DFT results

an ordered In0.6Al0.4As0.8Sb0.2(010) slab (space group No. 44) (film thickness 4.3 Å) was studied in r²SCAN+D3(BJ), where its electron affinity equals 3.56 eV.
an AgAsO3(11-20) slab (space group No. 148) (film thickness 9.8 Å) was studied in LDA, where its electron affinity equals 5.82 eV.
Within rSCAN, a sheet of BiSbSeTe2 (space group R3m) (3 layers) (remark: doubtful) is found to have an electron affinity of 4.98 eV.
a K2CuIrH6(11-20) slab (space group No. 164) (film thickness 5.6 Å) was studied in LDA, where its electron affinity equals 1.75 eV.
Within HSE06, a CdHg2SSe2(100) slab (space group No. 36) (film thickness 19.2 Å) is found to have an electron affinity of 4.89 eV.
Within HSE06, a GdPdBi(110) slab (space group No. 216) (film thickness 4.7 Å) is found to have an electron affinity of 3.07 eV.
a KSnH(010) slab (space group No. 11) (film thickness 9.2 Å) was studied in r2SCAN, where its electron affinity equals 2.73 eV.
Within vdW-DF3-opt1, an InSeO3F(001) slab (space group No. 2) (film thickness 19.6 Å) is found to have an electron affinity of 4.26 eV.
The (11-20) surface of Lu2Te3 (space group R-3) (14.6 Å film) was studied in r2SCAN, where its electron affinity equals 4.49 eV.
a RaCd2Sb2(10-11) slab (space group No. 164) (film thickness 11.1 Å) was studied in r²SCAN+SOC, where its electron affinity equals 2.98 eV.
an In3GaAl2N6(100) slab (space group No. 5) (film thickness 5.0 Å) was studied in r²SCAN+D3(BJ), where its electron affinity equals 4.20 eV.
A free-standing 2D crystal of Mo3S5Te (space group No. 8) (N = 2 layers) was studied in vdW-DF (remark: doubtful), where its electron affinity equals 3.68 eV.
A free-standing 2D crystal of ordered Sn0.5Ge0.5S0.5Te0.5 (space group No. 6) (N = 2 layers) was studied in r2SCAN (remark: doubtful), where its electron affinity equals 4.73 eV.
a β-RbCrCl3(100) slab (film thickness 18.0 Å) was studied in SOGGA (remark: not the ground state), where its electron affinity equals 3.14 eV.
Within rev-vdW-DF2, an ordered Cd0.5Hg0.5Se(010) slab (space group No. 8) (film thickness 8.7 Å) is found to have an electron affinity of 4.57 eV.
Within HSE06, the (010) surface plane of HfO2 (hafnium oxide) (space group No. 60) (film thickness 11.4 Å) is found to have an electron affinity of 2.13 eV. Measurements on HfO2 (phase not stated) find an electron affinity of 2.7 eV.
The (110) surface of WAlO4 (space group C2/m) (14.5 Å film) was studied in MS0, where its electron affinity equals 4.52 eV.
Within rSCAN, a free-standing 2D crystal of PbSnTe2 (space group No. 38) (N = 3 layers) (remark: doubtful) is found to have an electron affinity of 3.26 eV.
a RbGeVCl6(11-20) slab (space group No. 149) (film thickness 6.5 Å) was studied in PBEsol, where its electron affinity equals 4.54 eV.
A free-standing 2D crystal of Cu2CrSe4 (space group No. 111) (1-layer) was studied in LDA, where its electron affinity equals 5.00 eV.
Within HISS, a neutral O vacancy in a sheet of AlOCl (24-atom cell) is found to have an electron affinity of 3.61 eV.
Within HSE06, an ordered Mg0.5Hg0.25Zn0.25S(100) slab (space group No. 121) (film thickness 14.2 Å) is found to have an electron affinity of 3.67 eV.
an YBiSe(100) slab (space group No. 129) (film thickness 4.2 Å) was studied in r2SCAN, where its electron affinity equals 3.83 eV.
Within r2SCAN, a Cs2IrOCl5(001) slab (space group No. 63) (film thickness 4.3 Å) is found to have an electron affinity of 5.06 eV.
Within optB88-vdW, a free-standing 2D crystal of BiAsSe3 (space group No. 160) (N = 2 layers) (remark: doubtful) is found to have an electron affinity of 5.35 eV.
an Al2GaB3N6(10-10) slab (space group No. 157) (film thickness 4.3 Å) was studied in HSE06@PBE, where its electron affinity equals 2.65 eV.
Within TASK, the (010) surface of InAlTe3 (space group Cc) (12.9 Å film) is found to have an electron affinity of 3.83 eV.
a MgCu2In2S5(010) slab (space group No. 8) (film thickness 3.9 Å) was studied in HLE16, where its electron affinity equals 4.91 eV.
A free-standing 2D crystal of Na2PdCl6 (sodium hexachloropalladate(IV)) (space group No. 148) (N = 3 layers) was studied in rVV10, where its electron affinity equals 6.36 eV.
A free-standing 2D crystal of TiSnPtSe6 (space group No. 149) (N = 2 layers) was studied in rVV10, where its electron affinity equals 5.46 eV.
Within r²SCAN+D3(BJ)-ATM, a sheet of YHSe2 is found to have an electron affinity of 4.09 eV.
an ordered Hg0.5Zn0.5Se0.25Te0.75(11-20) slab (space group No. 156) (film thickness 4.4 Å) was studied in r²SCAN+D3(BJ), where its electron affinity equals 3.44 eV.